DFT results

compound  symmetry  observed  theory  result
tin(II) sulfide  Pnma, No. 62  density = 5.2 g/cm³ (herzenbergite, from X-ray cell)  vdW-DF-cx  crystal density 5.29 g/cc; energy relative to competing phases -117 meV atom⁻¹
AgSeTe  P3̄m1, No. 164  -  r²SCAN+rVV10  crystal density 7.41 g/cc; energy relative to competing phases 84 meV atom⁻¹; cohesive energy 2.78 eV atom⁻¹; D(EF) 0.43 per eV per atom
Na₂O₂₀PSi₂Sr₂Ti₄V  Pc, No. 7  -  r²SCAN  crystal density 3.27 g/cc; energy relative to competing phases 52 meV atom⁻¹; cohesive energy 6.11 eV atom⁻¹
TiNbC2  P63/mmc  -  PBEsol  crystal density 6.55 g/cc; D(EF) 0.53 per eV per atom
BGO (BGO)  -  density = 7.13 g/cm³ (cubic)  r²SCAN  crystal density 7.06 g/cc; energy relative to competing phases -25 meV atom⁻¹; cohesive energy 4.49 eV atom⁻¹
Cd₃HgSe₄  C2/m, No. 12  -  r²SCAN  crystal density 6.40 g/cc; energy relative to competing phases 114 meV atom⁻¹; cohesive energy 2.25 eV atom⁻¹
CH₃NH₃SnI₃  R3m, No. 160  -  r²SCAN+rVV10  crystal density 3.65 g/cc; energy relative to competing phases 45 meV atom⁻¹; cohesive energy 3.25 eV atom⁻¹
H₃Li₃Pt₂  I4/mmm, No. 139  -  r²SCAN  crystal density 8.68 g/cc; cohesive energy 3.37 eV atom⁻¹; D(EF) 0.158 per eV per atom
cubic dizirconium carbide  -  -  r²SCAN  crystal density 6.16 g/cc; energy relative to competing phases -3 meV atom⁻¹; cohesive energy 7.07 eV atom⁻¹; D(EF) 0.29 per eV per atom
uranyl metaborate  C2, No. 5  UB2O6 (C2/c): density = 5.1 g/cm³ (calculated from X-ray cell, X-ray diffraction)  r²SCAN+rVV10  crystal density 5.25 g/cc; energy relative to competing phases -12 meV atom⁻¹; cohesive energy 6.85 eV atom⁻¹
KLiMnTe₂  I4̄m2, No. 119  -  r²SCAN+rVV10  crystal density 4.09 g/cc; cohesive energy 3.23 eV atom⁻¹
Hg₃Mg₄P₂  P3̄m1, No. 164  -  PBEsol  crystal density 7.09 g/cc; D(EF) 0.32 per eV per atom
antimony selenobromide  Pnma, No. 62  density = 5.57 g/cm³ (298 K, X-ray)  optB86b-vdW  crystal density 5.40 g/cc; energy relative to competing phases -40 meV atom⁻¹
P₂Pd₁₅  R3̄, No. 148  -  r²SCAN  crystal density 10.83 g/cc; energy relative to competing phases 3 meV atom⁻¹; cohesive energy 4.29 eV atom⁻¹; D(EF) 0.35 per eV per atom
Li₄N₄WZn  Pmmn, No. 59  -  r²SCAN  crystal density 5.11 g/cc; energy relative to competing phases 11 meV atom⁻¹; cohesive energy 4.26 eV atom⁻¹
IrPSr  P2₁3, No. 198  -  r²SCAN  crystal density 8.10 g/cc; energy relative to competing phases -147 meV atom⁻¹; cohesive energy 5.23 eV atom⁻¹; D(EF) 0.21 per eV per atom
GeO₆Se₂  P2₁/c, No. 14  density = 4.336 g/cm³ (α, monoclinic, single crystal, X-ray density from lattice parameters)  r²SCAN  crystal density 4.26 g/cc; energy relative to competing phases -48 meV atom⁻¹; cohesive energy 4.01 eV atom⁻¹
ClITe₂  R3m, No. 160  -  vdW-DF-cx  crystal density 5.37 g/cc
Pd₆Po₂Sn  I4mm, No. 107  -  r²SCAN  crystal density 10.99 g/cc; energy relative to competing phases 4 meV atom⁻¹; cohesive energy 3.93 eV atom⁻¹; D(EF) 0.40 per eV per atom
MgNNi  P6̄m2, No. 187  -  PBEsol  crystal density 3.96 g/cc; D(EF) 0.49 per eV per atom
alpha-zirconium nitride chloride  Pmmn, No. 59  -  r²SCAN+D4  crystal density 3.90 g/cc; energy relative to competing phases 50 meV atom⁻¹
CaLa₄N₃Ni₂  Amm2, No. 38  -  r²SCAN  crystal density 6.35 g/cc; energy relative to competing phases 31 meV atom⁻¹; cohesive energy 5.11 eV atom⁻¹; D(EF) 0.34 per eV per atom
CeMo2P2  I4/mmm  -  PBE  crystal density 7.30 g/cc; energy relative to competing phases 178 meV atom⁻¹; cohesive energy 5.50 eV atom⁻¹; D(EF) 1.56 per eV per atom
Ga₄Ni₃Si₃  Im3̄m, No. 229  -  r²SCAN  crystal density 6.41 g/cc; energy relative to competing phases 230 meV atom⁻¹; cohesive energy 4.04 eV atom⁻¹; D(EF) 0.43 per eV per atom
zirconium silicon telluride  P4/nmm, No. 129  density = 6.309 g/cm³ (tetragonal, X-ray density from lattice parameters)  optB86b-vdW  crystal density 6.34 g/cc; D(EF) 0.13 per eV per atom
HoIn₆Na  P4/mmm, No. 123  -  r²SCAN  crystal density 7.34 g/cc; D(EF) 0.378 per eV per atom
Ni₂PrSi₂  I4/mmm, No. 139  -  r²SCAN  crystal density 6.59 g/cc; energy relative to competing phases -40 meV atom⁻¹; D(EF) 0.62 per eV per atom
FHLi₄Pd₂  P6̄m2, No. 187  -  r²SCAN  crystal density 4.94 g/cc; energy relative to competing phases 63 meV atom⁻¹; cohesive energy 3.27 eV atom⁻¹; D(EF) 0.13 per eV per atom
phi-AgIn2  I4/mcm  -  r²SCAN  crystal density 8.33 g/cc; energy relative to competing phases 19 meV atom⁻¹; cohesive energy 2.60 eV atom⁻¹; D(EF) 0.38 per eV per atom
NZP-type As₃O₁₂RbZr₂  -  -  r²SCAN  crystal density 3.83 g/cc; energy relative to competing phases -40 meV atom⁻¹; cohesive energy 5.33 eV atom⁻¹
CsO₂Sb  C2/c, No. 15  -  r²SCAN  crystal density 4.94 g/cc; energy relative to competing phases -41 meV atom⁻¹; cohesive energy 3.86 eV atom⁻¹
Rb2Sn2O3  R-3m  -  r²SCAN  crystal density 4.65 g/cc; energy relative to competing phases -62 meV atom⁻¹; cohesive energy 3.93 eV atom⁻¹